Q: What does r2SCAN+D3(BJ) give for C$_3$H$_5$N$_5$ (P2$_1$/c, no. 14) (at 1 GPa)?
A: The longest distance from H to its first shell of neighbours is 1.090 Å and the change in volume is -6.102 %.

Task: estimate the r2SCAN+D3(BJ) result for C20H10N4S2 (P-1) (at 2 GPa).
Answer: longest distance from H to its first shell of neighbours 1.081 Å and change in volume -10.03 %

Task: estimate the HSE06+D3 result for ClGeH$_3$ (Cmc2$_1$, no. 36).
Answer: longest distance from H to its first shell of neighbours 1.515 Å

Task: estimate the r2SCAN+D3(BJ) result for C$_{16}$H$_4$Cl$_4$N$_4$ (P$\bar{1}$, no. 2) (+1% biaxial strain in the (010) plane).
Answer: longest distance from H to its first shell of neighbours 1.083 Å